Relaxed structures from a DFT study of these cases:
- an O vacancy with added 2 H near the interface of amorphous HfO2 on amorphous Al2O3
- an O vacancy near the interface of amorphous HfO2 on amorphous Al2O3

They can include metastable forms and reference structures, such as a clean host or a free molecule. Learned potentials proposed many of the starting structures, and made any amorphous part.

A periodic cell (Al52H2Hf40O157), relaxed in r2SCAN:
251
Lattice="11 0 0 0 11 0 0 0 23.3476" pbc="T T T"
Al 3.316 7.166 0.039
O 0.756 4.51 0.155
Hf 0.061 6.553 0.261
Hf 1.202 9.504 0.344
Hf 4.696 2.272 0.43
O 2.429 0.167 0.542
O 9.668 3.079 0.516
O 3.768 5.454 0.538
O 7.121 7.254 0.625
Hf 8.171 1.834 0.79
Hf 4.522 9.987 1
Hf 8.076 8.937 1.085
O 1.754 7.62 1.193
O 10.061 8.226 1.16
O 4.436 7.831 1.34
O 8.612 10.975 1.452
O 7.494 4.976 1.598
O 0.982 1.925 1.684
Hf 5.383 5.802 1.833
O 6.332 9.824 1.798
O 5.079 3.734 1.93
O 4.421 1.125 2.009
O 10.202 5.632 2.023
Hf 0.076 3.758 2.15
O 0.876 9.898 2.347
O 7.076 1.754 2.593
O 3.442 9.922 2.699
Hf 2.347 0.716 2.765
O 1.674 4.385 3.011
Hf 2.922 7.979 3.107
Hf 10.681 8.363 3.149
O 8.467 9.042 3.164
Hf 8.467 5.275 3.348
O 3.929 6.259 3.306
Hf 7.415 10.895 3.365
O 6.609 6.455 3.497
Hf 5.306 2.595 3.631
O 9.569 3.489 3.557
O 1.189 7.2 3.707
O 3.486 1.828 4.131
O 9.461 6.984 4.176
O 7.109 3.959 4.339
O 8.999 0.549 4.472
O 1.285 0.844 4.463
O 4.549 4.197 4.549
Hf 2.647 5.093 4.567
Hf 7.504 7.941 4.734
O 6.348 9.737 4.678
O 3.253 8.423 5.034
O 10.806 9.158 4.995
O 6.485 1.541 5.124
Hf 8.428 2.499 5.06
Hf 10.789 0.11 5.512
Hf 5.803 5.525 5.538
O 1.9 3.512 5.587
O 7.832 6.029 5.684
O 5.809 7.564 5.874
O 1.419 6.06 6.019
Hf 4.702 9.288 6.009
O 4.191 0.255 6.067
Hf 2.648 1.636 6.113
Hf 10.614 7.222 6.101
O 10.299 2.064 6.167
O 10.153 5.141 6.173
O 8.58 8.655 6.217
O 3.89 5.767 6.367
O 1.451 0.04 6.862
O 4.369 2.829 6.935
O 8.168 3.216 6.899
Hf 5.694 1.254 7.138
Hf 0.73 4.213 7.096
O 1.007 8.207 7.327
O 7.79 0.841 7.446
O 9.959 10.611 7.431
O 6.347 5.039 7.451
Hf 8.487 5.152 7.473
Hf 2.727 6.926 7.49
Hf 7.979 9.858 7.617
O 5.926 10.146 7.645
O 1.624 2.474 7.863
O 9.627 7.009 7.858
O 3.731 8.714 7.854
Hf 9.476 1.828 8.083
O 10.134 3.843 8.43
Hf 0.706 9.92 8.391
Hf 4.921 4.089 8.52
O 1.577 5.493 8.46
O 3.883 0.843 8.652
O 6.026 2.392 8.828
O 4.095 6.08 9.065
O 0.022 0.838 9.373
O 8.512 9.338 9.421
Hf 4.329 9.999 9.395
O 8.419 5.529 9.514
Hf 2.232 1.677 9.633
O 3.288 3.517 9.631
O 2.162 10.375 9.771
Hf 9.489 7.373 9.894
O 5.866 8.489 9.909
O 8.851 2.226 9.955
O 0.153 8.619 9.962
O 5.913 0.011 10.356
Hf 2.345 5.218 10.352
Hf 9.588 4.104 10.529
O 0.835 3.879 10.621
O 5.764 4.025 10.646
O 2.403 7.224 10.594
Hf 5.597 1.961 10.796
Hf 4.575 7.233 10.772
O 10.463 6.079 11.09
Hf 7.271 9.65 11.056
O 3.777 9.113 11.222
Hf 10.191 0.857 11.274
O 3.721 1.559 11.266
H 4.003 5.437 11.323
O 8.361 7.9 11.48
Hf 1.603 8.951 11.489
O 1.272 1.491 11.6
O 8.247 0.31 11.758
O 8.238 4.495 12.046
Al 6.5 4.816 12.001
O 6.113 6.559 12.001
O 10.124 2.703 12.07
O 10.951 10.136 12.111
Al 0.805 3.242 12.271
H 2.49 5.544 12.471
O 6.433 2.093 12.646
Al 2.711 1.274 12.736
Al 10.66 6.307 12.845
Al 7.446 7.375 12.963
O 1.004 7.508 12.996
O 6.816 9.133 12.98
O 2.102 10.457 13.189
Al 8.099 1.359 13.305
O 0.352 4.728 13.268
O 2.179 2.971 13.385
O 8.962 6.42 13.612
O 4.18 0.691 13.681
O 9.788 0.75 13.694
Al 2.554 6.625 13.741
O 6.518 4.616 13.805
O 3.466 8.193 13.941
Al 0.283 10.68 13.878
Al 8.315 4.566 13.954
Al 5.593 1.579 14.154
O 8.608 2.835 14.277
Al 3.541 10.036 14.253
O 4.272 5.873 14.428
O 6.98 0.5 14.5
Al 1.438 4.074 14.741
O 6.672 7.308 14.719
Al 6.788 9.734 14.652
O 0.842 1.199 14.88
Al 10.178 2.112 14.94
Al 4.834 7.532 14.974
Al 5.319 4.633 15.085
O 1.848 5.818 15.173
O 5.117 9.507 15.246
O 10.779 9.636 15.218
O 5.193 2.83 15.354
O 10.809 3.734 15.504
O 8.177 9.165 15.592
O 8.378 5.189 15.783
Al 8.175 7.266 15.825
O 2.994 10.771 15.782
Al 2.158 1.331 16.049
O 2.392 3.188 16.011
O 9.948 7.059 16.201
O 9.598 1.185 16.324
Al 9.276 10.392 16.343
Al 10.201 5.165 16.474
Al 0.015 8.44 16.501
O 4.28 7.349 16.651
O 5.789 4.894 16.855
Al 2.195 6.243 16.883
Al 4.301 10.297 16.984
Al 5.458 2.413 17.125
O 1.586 7.924 17.168
O 5.229 0.742 17.269
Al 7.578 4.666 17.319
O 7.201 2.849 17.351
O 0.653 5.519 17.429
O 7.343 7.144 17.453
Al 8.459 1.641 17.554
O 10.297 9.675 17.635
O 7.959 10.962 17.591
O 2.437 1.534 17.762
Al 2.498 3.373 17.805
Al 5.598 7.613 17.773
O 3.144 5.18 17.947
O 9.517 4.374 17.954
O 5.508 9.336 17.992
O 2.943 10.062 18.214
O 4.376 3.167 18.412
Al 4.87 4.986 18.453
Al 2.089 8.658 18.699
Al 6.851 10.226 18.695
O 1.123 3.536 18.973
O 9.097 2.033 19.121
Al 0.1 5.043 19.082
O 7.553 5.119 19.069
O 5.303 6.595 19.16
Al 10.663 10.365 19.228
Al 2.665 0.497 19.26
Al 7.983 6.958 19.252
O 9.704 6.85 19.52
O 7.638 8.843 19.493
O 0.833 0.612 19.573
Al 8.764 3.824 19.576
O 0.644 8.975 19.677
O 1.081 6.234 20.02
O 3.028 7.911 19.957
O 6.679 0.415 20.08
Al 0.977 2.288 20.209
O 2.732 1.987 20.29
O 5.321 4.445 20.279
Al 3.954 3.212 20.394
O 9.422 10.764 20.387
Al 8.24 1.266 20.52
Al 10.975 7.549 20.474
O 3.76 10.638 20.549
O 10.205 4.211 20.559
O 7.786 3.021 20.839
Al 2.669 6.305 20.8
Al 5.714 6.097 20.978
O 7.259 6.976 21
O 2.962 4.528 21.142
Al 3.971 8.88 21.147
Al 7.248 8.713 21.209
Al 5.27 0.298 21.254
O 5.046 2.241 21.426
O 5.66 9.368 21.522
Al 6.36 3.495 21.645
O 4.318 6.97 21.721
O 0.476 2.418 21.921
Al 9.544 10.628 22.134
O 0.068 8.091 22.181
O 8.479 1.015 22.296
Al 10.373 3.876 22.358
O 6.39 5.103 22.418
O 8.389 9.305 22.434
O 1.945 6.356 22.459
O 9.452 5.551 22.733
O 3.124 8.97 22.792
Al 2.51 4.566 22.92
O 0.086 10.957 22.88
O 5.177 0.378 23.035
O 2.826 2.801 23.248
Al 1.348 1.552 23.29
O 6.621 2.723 23.29
Al 7.783 5.729 23.334

A periodic cell (Al52H2Hf40O157, charge +2), relaxed in r2SCAN:
251
Lattice="11 0 0 0 11 0 0 0 23.3476" pbc="T T T"
Al 3.33 7.17 0.023
O 0.764 4.515 0.134
Hf 0.064 6.557 0.251
Hf 1.228 9.498 0.304
Hf 4.702 2.271 0.44
O 9.683 3.089 0.492
O 3.778 5.454 0.526
O 2.461 0.155 0.563
O 7.117 7.263 0.625
Hf 8.197 1.833 0.784
Hf 4.508 9.994 1.036
O 10.049 8.222 1.127
Hf 8.065 8.953 1.054
O 1.8 7.627 1.161
O 4.429 7.837 1.351
O 8.623 10.982 1.482
O 7.487 4.966 1.55
O 0.978 1.904 1.665
Hf 5.38 5.796 1.818
O 6.331 9.84 1.791
O 5.079 3.731 1.942
O 4.424 1.112 2.029
O 10.19 5.602 1.986
Hf 0.07 3.736 2.109
O 0.873 9.917 2.302
O 7.084 1.767 2.596
Hf 2.34 0.707 2.759
O 3.454 9.895 2.8
O 1.704 4.374 2.914
Hf 2.87 7.95 3.07
Hf 10.622 8.466 3.119
O 8.431 9.039 3.147
Hf 8.467 5.252 3.267
O 3.903 6.256 3.306
Hf 7.418 10.907 3.349
O 9.569 3.467 3.519
O 6.607 6.417 3.484
Hf 5.305 2.567 3.627
O 1.105 7.283 3.584
O 3.465 1.844 4.122
O 9.392 6.97 4.124
O 7.133 3.987 4.359
O 8.981 0.577 4.484
O 1.276 0.831 4.459
Hf 2.658 4.987 4.494
O 4.567 4.166 4.561
Hf 7.432 7.916 4.685
O 6.327 9.737 4.661
O 10.726 9.205 4.964
O 6.479 1.547 5.138
Hf 8.411 2.53 5.054
O 3.107 8.286 5.193
Hf 10.763 0.128 5.494
O 1.851 3.451 5.523
Hf 5.758 5.504 5.595
O 1.251 6.021 5.752
O 7.763 6.102 5.804
O 5.706 7.553 5.781
O 4.195 0.258 6.011
Hf 10.369 7.172 6.032
Hf 4.697 9.315 5.959
Hf 2.64 1.618 6.102
O 10.014 5.069 6.139
O 10.29 2.109 6.191
O 8.558 8.618 6.177
O 3.813 5.745 6.346
O 1.437 0.019 6.853
O 8.091 3.16 6.936
Hf 2.556 7.17 6.937
O 4.377 2.813 6.995
Hf 0.632 4.156 6.956
Hf 5.664 1.251 7.157
O 0.783 8.22 7.2
O 9.904 10.628 7.404
O 7.725 0.797 7.535
O 6.263 5.02 7.518
Hf 8.398 5.106 7.519
Hf 7.949 9.815 7.589
O 5.885 10.045 7.595
O 1.598 2.464 7.814
O 3.668 8.681 7.801
O 9.534 6.93 7.864
Hf 9.423 1.81 8.081
O 1.569 5.575 8.191
Hf 0.639 9.912 8.347
O 10.105 3.822 8.423
O 3.877 0.75 8.568
Hf 4.945 4.027 8.689
O 6.031 2.335 8.921
O 0.007 0.796 9.35
O 8.463 9.239 9.381
Hf 4.314 9.914 9.359
Hf 2.267 1.639 9.543
O 3.184 3.506 9.591
O 8.395 5.463 9.572
O 4.207 5.842 9.551
O 2.149 10.31 9.717
Hf 9.477 7.324 9.871
O 0.12 8.6 9.915
O 8.883 2.186 10.009
Hf 2.174 5.277 9.995
O 5.801 8.392 10.012
O 5.947 10.91 10.288
O 0.82 3.866 10.534
Hf 9.611 4.062 10.534
O 2.345 7.193 10.585
O 5.669 3.91 10.818
Hf 5.745 1.835 10.881
O 10.536 6.05 11.041
Hf 4.541 7.209 10.976
Hf 7.29 9.587 11.05
O 3.831 1.497 11.166
O 3.733 9.119 11.231
Hf 10.237 0.858 11.259
Hf 1.626 8.962 11.377
O 1.378 1.475 11.504
O 8.387 7.839 11.482
O 8.294 0.254 11.771
O 10.253 2.679 12.121
O 8.274 4.41 12.075
Al 6.536 4.715 12.082
O 6.135 6.458 12.08
O 0.03 10.145 12.091
Al 0.957 3.2 12.183
H 3.299 5.899 12.305
Al 2.85 1.223 12.647
O 6.55 2.041 12.733
Al 10.78 6.246 12.79
Al 7.516 7.299 12.966
O 1.096 7.482 13.022
O 6.856 9.075 12.974
O 0.725 4.771 13.117
O 2.203 10.498 13.165
Al 8.172 1.273 13.357
O 2.266 2.848 13.377
O 4.338 0.634 13.594
O 9.092 6.318 13.578
Al 2.734 6.614 13.739
O 9.853 0.648 13.763
Al 0.433 10.703 13.828
O 6.586 4.547 13.883
O 3.593 8.195 13.95
Al 8.383 4.501 13.988
Al 5.69 1.527 14.218
H 0.589 8.459 14.184
Al 3.654 10.037 14.231
O 8.674 2.768 14.296
O 4.389 5.852 14.515
O 7.069 0.426 14.573
Al 6.869 9.649 14.648
Al 1.541 4.061 14.691
O 6.794 7.337 14.742
O 0.341 9.178 14.858
O 0.852 1.096 14.996
Al 10.234 2.071 14.958
Al 4.924 7.523 15.029
O 1.957 5.809 15.137
Al 5.39 4.575 15.165
O 5.214 9.477 15.288
O 5.25 2.749 15.443
O 10.855 3.767 15.358
O 8.319 9.188 15.601
O 3.154 10.837 15.749
O 8.428 5.185 15.8
Al 8.238 7.242 15.885
O 2.427 3.181 15.996
Al 2.239 1.335 16.052
O 10.003 7.052 16.206
O 9.572 1.217 16.365
Al 10.256 5.138 16.451
Al 0.097 8.4 16.483
Al 9.068 10.493 16.517
O 4.305 7.338 16.678
O 5.853 4.909 16.895
Al 2.282 6.227 16.864
Al 4.35 10.282 17.013
Al 5.51 2.35 17.221
O 1.639 7.886 17.173
O 7.226 2.872 17.429
Al 7.633 4.683 17.358
O 0.721 5.475 17.38
O 10.423 9.79 17.416
O 5.349 0.668 17.463
O 7.373 7.161 17.47
Al 8.527 1.745 17.645
O 7.966 0.055 17.751
O 2.544 1.538 17.752
Al 2.556 3.373 17.8
Al 5.619 7.593 17.809
O 9.559 4.35 17.935
O 3.201 5.157 17.941
O 5.499 9.3 18.027
O 2.949 10.065 18.18
O 4.421 3.152 18.435
Al 4.918 4.965 18.483
Al 2.13 8.648 18.688
Al 6.742 10.312 18.746
O 1.169 3.515 18.951
Al 0.181 5.025 19.055
O 7.617 5.152 19.097
Al 10.703 10.393 19.15
O 9.187 2.083 19.196
O 5.328 6.58 19.186
Al 2.713 0.497 19.252
Al 7.999 7.001 19.278
O 0.875 0.621 19.516
O 9.716 6.923 19.498
O 7.602 8.892 19.484
Al 8.815 3.875 19.625
O 0.633 8.977 19.575
O 1.119 6.263 19.967
O 3.049 7.933 19.968
O 6.697 0.465 20.151
Al 1.006 2.278 20.198
O 2.758 1.978 20.299
O 5.357 4.434 20.288
O 9.468 10.763 20.336
Al 3.972 3.21 20.416
Al 0.003 7.571 20.446
O 10.273 4.274 20.55
O 3.802 10.641 20.526
Al 8.282 1.287 20.552
Al 2.69 6.315 20.793
O 7.841 3.054 20.884
Al 5.736 6.101 20.992
O 7.278 7.001 21.018
O 2.979 4.536 21.13
Al 7.26 8.744 21.204
Al 4.003 8.889 21.151
Al 5.279 0.315 21.294
O 5.055 2.252 21.462
O 5.679 9.389 21.544
Al 6.383 3.496 21.662
O 4.337 6.976 21.722
O 0.488 2.422 21.899
Al 9.607 10.61 22.084
O 0.113 8.124 22.153
O 8.549 1.001 22.303
Al 10.399 3.887 22.34
O 6.396 5.109 22.422
O 1.951 6.359 22.44
O 8.422 9.319 22.415
O 9.465 5.574 22.712
O 3.148 8.984 22.783
O 0.143 10.969 22.833
Al 2.519 4.566 22.909
O 5.169 0.375 23.064
O 2.834 2.797 23.243
Al 1.363 1.542 23.272
O 6.636 2.708 23.3
Al 7.793 5.755 23.304

A periodic cell (Al52H2Hf40O157, charge +2), relaxed in r2SCAN:
251
Lattice="11 0 0 0 11 0 0 0 23.3476" pbc="T T T"
Al 3.319 7.165 0.023
O 0.761 4.514 0.147
Hf 0.062 6.552 0.239
Hf 1.207 9.498 0.331
Hf 4.699 2.282 0.429
O 9.679 3.079 0.505
O 3.765 5.454 0.536
O 2.435 0.162 0.552
O 7.124 7.262 0.624
Hf 8.179 1.843 0.806
Hf 4.521 9.992 0.991
Hf 8.079 8.941 1.084
O 1.759 7.613 1.175
O 10.063 8.227 1.152
O 4.428 7.829 1.341
O 8.604 10.982 1.487
O 7.485 4.975 1.57
O 0.988 1.923 1.68
Hf 5.374 5.809 1.826
O 6.327 9.824 1.809
O 4.42 1.14 2.013
O 5.072 3.747 1.952
O 10.192 5.633 2.014
Hf 0.075 3.755 2.126
O 0.893 9.868 2.356
O 7.09 1.769 2.648
O 3.458 9.922 2.703
Hf 2.345 0.704 2.752
O 1.665 4.388 3.01
Hf 2.906 7.981 3.075
Hf 10.677 8.342 3.136
O 8.457 9.03 3.173
Hf 8.455 5.261 3.296
O 3.927 6.266 3.328
Hf 7.401 10.883 3.357
O 9.549 3.471 3.523
O 6.612 6.446 3.499
Hf 5.283 2.606 3.64
O 1.179 7.174 3.678
O 3.479 1.802 4.138
O 9.423 6.959 4.181
O 7.092 3.98 4.347
O 8.963 0.561 4.515
O 1.261 0.835 4.462
O 4.509 4.194 4.599
Hf 2.611 5.123 4.553
Hf 7.465 7.925 4.726
O 6.356 9.743 4.726
Hf 8.378 2.519 5.033
O 3.185 8.431 5.024
O 10.775 9.149 4.985
O 6.442 1.567 5.176
Hf 10.754 0.091 5.477
O 1.897 3.483 5.54
Hf 5.737 5.532 5.586
O 7.753 6.058 5.777
O 5.748 7.562 5.847
O 1.308 6.039 5.988
Hf 4.646 9.262 5.99
O 4.172 0.242 6.084
Hf 2.621 1.602 6.077
O 10.03 5.07 6.113
Hf 10.487 7.17 6.07
O 10.314 2.107 6.205
O 8.579 8.601 6.232
O 3.827 5.8 6.454
O 8.095 3.154 6.914
Hf 0.592 4.062 6.938
O 1.418 10.992 6.853
O 4.333 2.801 7.006
Hf 5.649 1.232 7.16
O 0.877 8.191 7.329
O 9.893 10.631 7.413
O 7.712 0.805 7.544
O 6.266 5.007 7.511
Hf 8.406 5.101 7.483
Hf 2.555 6.941 7.486
Hf 7.913 9.819 7.595
O 5.864 10.092 7.691
O 1.601 2.41 7.829
O 3.696 8.648 7.829
O 9.585 6.906 7.871
Hf 9.409 1.796 8.076
O 1.521 5.29 8.319
O 10.051 3.812 8.421
Hf 0.626 9.943 8.354
Hf 4.881 4.026 8.584
O 3.859 0.754 8.669
O 5.99 2.363 8.926
O 0.007 0.801 9.389
O 4.074 5.919 9.369
O 8.427 9.255 9.39
Hf 4.294 9.9 9.37
Hf 2.198 1.627 9.595
O 8.337 5.483 9.555
O 3.181 3.5 9.662
H 1.071 7.525 9.659
O 2.015 7.261 9.821
O 2.127 10.304 9.773
Hf 9.373 7.313 9.866
O 5.886 8.408 9.947
O 8.884 2.167 10.017
O 0.011 8.632 9.972
Hf 2.132 5.148 10.156
O 0.786 3.726 10.502
Hf 9.568 4.055 10.512
O 5.83 10.901 10.458
O 5.576 3.998 10.809
Hf 4.753 7.126 10.831
Hf 5.593 1.884 10.868
O 10.549 6.026 10.963
Hf 7.298 9.648 11.098
O 3.71 1.506 11.229
O 3.66 8.803 11.152
Hf 10.187 0.907 11.312
O 8.389 7.88 11.518
Hf 1.54 9.037 11.458
O 1.288 1.445 11.603
O 8.241 0.307 11.78
O 8.257 4.407 12.047
H 3.196 6.048 11.985
O 6.202 6.459 12.044
O 10.2 2.76 12.139
Al 6.532 4.685 12.08
O 10.961 10.143 12.126
Al 0.916 3.187 12.212
Al 2.759 1.233 12.726
O 6.454 2.109 12.694
Al 10.784 6.268 12.725
O 1.178 7.444 12.784
O 0.798 4.831 13.021
Al 7.53 7.323 13.003
O 6.835 9.09 12.998
O 2.145 10.428 13.158
Al 8.105 1.358 13.349
O 2.291 2.928 13.345
O 9.126 6.31 13.529
O 4.243 0.65 13.643
O 9.818 0.763 13.669
Al 2.711 6.661 13.679
O 6.594 4.604 13.866
Al 0.319 10.702 13.893
Al 8.387 4.551 13.993
O 3.546 8.216 13.966
Al 5.609 1.569 14.203
O 8.62 2.817 14.31
Al 3.594 10.028 14.264
O 4.352 5.881 14.372
O 7.007 0.493 14.519
Al 1.556 4.102 14.672
O 6.77 7.284 14.731
Al 6.833 9.733 14.666
O 0.883 1.218 14.849
Al 10.222 2.139 14.905
Al 4.914 7.548 14.992
Al 5.37 4.639 15.113
O 1.946 5.862 15.093
O 10.833 9.639 15.205
O 10.836 3.854 15.262
O 5.176 9.496 15.268
O 5.192 2.841 15.363
O 8.227 9.185 15.603
O 8.427 5.219 15.784
O 3.036 10.789 15.763
Al 8.209 7.313 15.911
Al 2.192 1.343 16.041
O 2.394 3.202 15.988
O 9.984 7.09 16.199
O 9.659 1.22 16.313
Al 10.243 5.194 16.425
Al 9.317 10.42 16.361
Al 0.061 8.461 16.51
O 4.336 7.333 16.646
Al 2.257 6.26 16.842
O 5.845 4.906 16.857
Al 4.333 10.315 16.998
Al 5.497 2.423 17.134
O 5.278 0.751 17.221
O 1.631 7.929 17.156
O 7.242 2.853 17.329
Al 7.638 4.657 17.315
O 0.714 5.502 17.352
O 7.362 7.183 17.487
Al 8.51 1.663 17.553
O 10.348 9.701 17.63
O 8.01 10.981 17.595
O 2.486 1.55 17.744
Al 2.541 3.389 17.788
Al 5.617 7.635 17.808
O 9.575 4.364 17.906
O 3.196 5.184 17.901
O 5.538 9.36 18.012
O 2.966 10.078 18.201
O 4.413 3.173 18.403
Al 4.912 4.99 18.451
Al 2.121 8.668 18.696
Al 6.9 10.239 18.709
O 1.166 3.549 18.945
Al 0.153 5.053 19.035
O 9.122 2.055 19.127
O 7.614 5.125 19.055
O 5.327 6.597 19.172
Al 10.698 10.384 19.237
Al 2.691 0.513 19.257
Al 8.017 6.965 19.272
O 9.742 6.859 19.495
O 7.672 8.854 19.513
O 0.863 0.638 19.555
Al 8.816 3.84 19.578
O 0.677 8.991 19.675
O 3.07 7.926 19.946
O 1.129 6.258 19.96
O 6.709 0.437 20.08
Al 1.005 2.313 20.198
O 2.76 2.004 20.281
O 5.365 4.444 20.266
Al 3.989 3.22 20.391
O 9.452 10.789 20.391
Al 8.269 1.287 20.534
O 10.266 4.233 20.534
Al 0.011 7.555 20.455
O 3.788 10.652 20.541
Al 2.699 6.316 20.783
O 7.85 3.053 20.873
Al 5.727 6.099 20.985
O 7.282 6.973 21.012
O 2.995 4.54 21.127
Al 3.993 8.897 21.144
Al 7.264 8.716 21.223
Al 5.295 0.311 21.255
O 5.078 2.25 21.427
O 5.68 9.381 21.533
Al 6.393 3.499 21.651
O 4.333 6.977 21.723
O 0.486 2.421 21.908
Al 9.557 10.636 22.136
O 0.081 8.094 22.168
O 8.482 1.013 22.315
Al 10.381 3.876 22.34
O 6.383 5.107 22.424
O 1.948 6.355 22.433
O 8.407 9.312 22.442
O 9.455 5.549 22.717
O 3.13 8.976 22.785
Al 2.516 4.567 22.901
O 0.097 10.964 22.888
O 5.178 0.389 23.039
O 2.83 2.801 23.236
Al 1.353 1.551 23.281
O 6.63 2.729 23.31
Al 7.784 5.744 23.31
